First-principles data

At the DFT (r2SCAN) level, Va_C^{0} in RbAg3CdC6N6 [P312] (34-atom cell) shows a cell spin magnetic moment of 2 μB.